Calculated properties

Calculations on ZrN [Fm-3m] (in tension along [221], other stresses relaxed) with r2SCAN yield a smallest zirconium–nitrogen separation at maximum stress between atoms that were neighbours at zero strain of 2.19 angstrom and a max. Zr-N interatomic distance at max. stress (zero-strain neighbor list) of 2.61 angstrom.